We ran r2SCAN+rVV10 on manganese cluster (n = 4) on a monolayer MoSe2 support (lowest heaped or upright form) and found that its r_min(Mn-Mn) within the cluster is 2.65 angstrom, its d_min(Se_surf) is 2.54 angstrom, its net Bader charge of the cluster is 1.47 e, its net spin magnetization of the cluster by Hirshfeld partitioning is 8.6 μB and its adhesion energy from a single-point free-cluster reference at the supported geometry (positive if bound) is 2.30 eV.
We ran r2SCAN+rVV10 on a 3-atom Mn nanocluster on the Si(100)-(2×1) surface whose dimer atoms are each terminated by one H (lowest form found, including any reaction with the surface) (remark: it reacts with the surface, and a lower structure may well be missing) and found that its r_min(Mn-Mn) within the cluster is 2.62 angstrom, its d_min(H_surf) is 1.74 angstrom, its net Bader charge of the cluster is 2.19 e, its net spin magnetization of the cluster by Hirshfeld partitioning is 10.7 μB and its adhesion energy from a single-point free-cluster reference at the supported geometry (positive if bound) is 4.82 eV.